Computed values

We ran GGA-PBEsol on Si2CGe (Cm, No. 8) and found that its N(E) within ~0.2 eV of E_F is 0.262 states/eV per atom and its average Fermi velocity is 5.919 10⁵ m/s.
We ran DFT-LDA on the (010) facet of HfZr3NbN5 (Imm2, No. 44) (9.0 Å film) and found that its N(E) within ~0.2 eV of E_F is 0.325 states/eV per atom.
When Zr3GeO (Cmcm, No. 63) is calculated with EV93, the N(E) within ~0.2 eV of E_F is 0.382 states/eV per atom.
We ran GGA-PBEsol on the (010) facet of BaCaFeN2 (C2/m, No. 12) (9.9 Å film) (remark: not the ground state) and found that its N(E) within ~0.2 eV of E_F is 0.365 states/eV per atom, its spin polarisation near the Fermi level is 53.76 % and its maximum local spin moment is 1.379 Bohr magnetons.
We ran HSE06 hybrid DFT on the (110) facet of Sc2ZrZn (P4/mmm, No. 123) (9.0 Å film) and found that its N(E) within ~0.2 eV of E_F is 0.460 states/eV per atom.
When the (110) facet of RhCu4Zn5 (P4/mmm, No. 123) (6.3 Å film) is calculated with rev-vdW-DF2, the N(E) within ~0.2 eV of E_F is 0.360 states/eV per atom.
When the (010) facet of La3Pd2Sn4 (C2/m, No. 12) (4.7 Å film) is calculated with SOGGA, the N(E) within ~0.2 eV of E_F is 0.596 states/eV per atom.
We ran r2SCAN meta-GGA on the (100) facet of BaNiSi (P4/nmm, No. 129) (8.0 Å film) and found that its N(E) within ~0.2 eV of E_F is 0.699 states/eV per atom.
We ran r2SCAN meta-GGA on Ti2Co (I4/mmm, No. 139) and found that its N(E) within ~0.2 eV of E_F is 0.736 states/eV per atom, its average Fermi velocity is 3.541 10⁵ m/s, its spin polarisation near the Fermi level is -0.13 % and its maximum local spin moment is 1.115 Bohr magnetons.
When the (10-11) facet of Pd3Te4 (R-3m, No. 166) (3.5 Å film) is calculated with DFT-LDA, the N(E) within ~0.2 eV of E_F is 0.371 states/eV per atom.
We ran GGA-PBEsol on the (100) facet of TaVMo (P4/nmm, No. 129) (4.7 Å film) and found that its N(E) within ~0.2 eV of E_F is 1.109 states/eV per atom.
When the (110) facet of La2O (P4/mmm, No. 123) (10.2 Å film) is calculated with r2SCAN meta-GGA, the N(E) within ~0.2 eV of E_F is 0.966 states/eV per atom.
We ran GGA-PBEsol on the (11-20) facet of Zr4AuGaN2 (P-6m2, No. 187) (6.5 Å film) and found that its N(E) within ~0.2 eV of E_F is 0.674 states/eV per atom.
When the (10-10) facet of Mg3Y3Au2Cu (P-62m, No. 189) (19.6 Å film) is calculated with HSE06 hybrid DFT, the N(E) within ~0.2 eV of E_F is 0.661 states/eV per atom.
When the (100) surface of Ni2HfGe2 (I4/mmm) (3.8 Å film) is calculated with GGA-PBEsol, the N(E) within ~0.2 eV of E_F is 0.735 states/eV per atom.
When the (100) facet of Ta6WMo (I4/mmm, No. 139) (11.4 Å film) is calculated with r2SCAN meta-GGA (remark: doubtful), the N(E) within ~0.2 eV of E_F is 0.889 states/eV per atom.